- FrSeO₂F [P2₁/m], (010) slab, 16.5 Å film: r²SCAN+D3(BJ)-ATM ionization potential 6.77 eV
- ullmannite-type IrBiTe, (001) slab, 13.0 Å film: HSE12 ionization potential 5.01 eV
- SiSbTe₃ [R-3], ultrathin sheet, 1 layer: HSE06+D3 ionization potential 5.27 eV
- LiN₃ [R-3m], (11-20) slab, 6.5 Å film: DFT-HSE06 ionization potential 6.97 eV
- SrZnO2 [Pnma], (100) surface, 8.7 Å film: DFT-PBEsol ionization potential 5.08 eV
- ordered PtS₀.₂₅SeTe₀.₇₅ [Pm], ultrathin sheet, 1 layer: HISS (remark: doubtful) ionization potential 5.26 eV
- Cs2PoI6 [Fm-3m], (111) surface, 20.3 Å film: HSEsol ionization potential 6.48 eV
- GdS₂ [P2₁/c], (001) slab, 7.8 Å film: DFT-HSE06 ionization potential 6.58 eV
- BaHfSe3 [Cmcm], (001) surface, 10.4 Å film: HISS ionization potential 5.44 eV
- ordered Hf₀.₇₅Ti₀.₂₅SSe [Cm], ultrathin sheet, 2 layers: MVS (remark: doubtful) ionization potential 6.32 eV
- YWN3 [C2/c], (001) surface, 5.8 Å film: DFT-r2SCAN ionization potential 5.43 eV
- ordered Ga₀.₅Al₀.₅As₀.₅Sb₀.₅ [R3m], (11-20) slab, 4.2 Å film: DFT-r2SCAN ionization potential 5.44 eV
- LaNiSb [P63/mmc], (11-20) surface, 6.5 Å film: DFT-PBEsol ionization potential 3.69 eV
- Sn₂PtS₄Se₂, neutral tin vacancy (VSn) (next to 3 S and 3 Se) in a sheet, 27-atom cell: HSE12 (remark: doubtful) ionization potential 6.73 eV
- trirutile ZnTa₂O₆, (100) slab, 9.5 Å film: DFT-r2SCAN ionization potential 7.98 eV
- CaBiS2Br [C2/m], (010) surface, 8.0 Å film: DFT-HSE06 ionization potential 6.34 eV
- BaCuBi [P-6m2], (11-20) slab, 4.6 Å film: DFT-r2SCAN ionization potential 3.04 eV
- AgGaTe₂ [P2₁/c], (010) slab, 4.1 Å film: DFT-PBEsol ionization potential 5.36 eV
- Sr₂ScBiO₆ [P2₁/c], (010) slab, 8.7 Å film: DFT-r2SCAN ionization potential 6.14 eV
- Na2HfI6 [R-3], sheet, 2 layers: mBEEF ionization potential 7.11 eV
- NaLuSe₂ [R-3m], (11-20) slab, 10.0 Å film: sX-LDA ionization potential 5.27 eV
- ScCuSnSe₂Te [Cmcm], (110) slab, 11.3 Å film: DFT-PBEsol ionization potential 5.08 eV
- Re2S3Se [P-1], sheet, 2 layers: r²SCAN+D3(BJ) ionization potential 5.82 eV
- Cu₂O₃ [Fdd2], (010) slab, 14.9 Å film: DFT (LDA) ionization potential 7.10 eV
- SnS [Cmc21], sheet, 2 layers: r²SCAN+rVV10 ionization potential 4.90 eV [lab value: SnS (Pnma): ionisation energy 4.71 eV (single crystal, 300 K, XPS)]
- BaFeO₆I [P312], (11-20) slab, 5.2 Å film: DFT-PBEsol (remark: not the ground state; doubtful) ionization potential 5.40 eV
- CaIrO₄ [P2₁/c], (010) slab, 5.1 Å film: DFT-r2SCAN ionization potential 5.65 eV
- Cu2CdGeS3Te [Cm], (010) surface, 11.9 Å film: DFT-PBEsol ionization potential 5.40 eV
- ordered Cd₀.₂Hg₀.₄Zn₀.₄Te [R3m], (010) slab, 6.7 Å film: DFT-PBEsol ionization potential 5.11 eV
- BaBi₂O₆ [Fddd], (010) slab, 6.1 Å film: DFT-HSE06 ionization potential 7.29 eV
- ordered Hg₀.₅Zn₀.₅O [R-3m], (11-20) slab, 6.4 Å film: DFT-PBEsol ionization potential 5.78 eV
- Al3B2As5 [R3m], (11-20) surface, 3.7 Å film: rev-vdW-DF2 ionization potential 5.30 eV